DFT results

## Ge1 Mg1 Se4 Zn1 [I-4, tetragonal]
GGA-PBEsol results
average electron effective mass: 0.16 m0

## ScHfNO2 [I212121]
MACE-MPA-0 (machine-learned potential) results
wavenumber of the lowest-lying optical phonon at the Brillouin zone centre (negative if imaginary): -33.51 cm^-1

## Mo1 Rh2 Zn1 [I4/mmm, tetragonal]
r²SCAN results
room-temperature resistivity: 23 μΩ cm

## Si2 Sn1 [I-4m2, tetragonal], -1% biaxial strain in the (001) plane
LDA results
calculated energy band gap: 0.2 eV

## Al1 Au1 Pd2 [P4/mmm, tetragonal]
PBEsol+SOC results
density of electronic states g(E) within roughly 0.2 eV on either side of the Fermi level: 0.312 states/eV per atom
average vF: 7.771 10⁵ m/s

## CsTiO6I [P312], -2% biaxial strain in the (0001) plane
HSE06 results
calculated lowest direct band-gap energy E_dir: 3.956 eV

## La3 Lu1 S4 [Cmmm, orthorhombic]
r2SCAN+SOC results
density of electronic states g(E) within roughly 0.2 eV on either side of the Fermi level: 0.484 states/eV per atom

## As3 Ga1 In5 P1 Sb2 [P1, triclinic]
MACE-MPA-0+D3(BJ) (machine-learned potential) results
longitudinal acoustic velocity (polycrystalline average): 3.915 km s⁻¹
transverse elastic wave velocity in the polycrystal: 1.958 km s⁻¹
elastic-constant Debye temperature TD: 212.6 K

## Ag1 Ir10 Ni1 [I4/mmm, tetragonal]
HSEsol results
calculated energy band gap: 0.0 eV

## As1 Ca1 P3 Pd2 [Imm2, orthorhombic], +2.4% biaxial strain in the (001) plane
PET-OMat-S (machine-learned potential) results
wavenumber of the lowest-lying optical phonon at the Brillouin zone centre (negative if imaginary): 45.28 cm^-1

## Ca3SeC3 [Cmmm], +0.5% uniaxial strain along [010]
HSE06 results
d_max from Se to its first coordination shell: 2.992 Å
⟨ε⊥⟩: -0.061 %

## SbAlPAs [P-4m2]
GGA-PBEsol results
enthalpy of formation: 0.1 eV per atom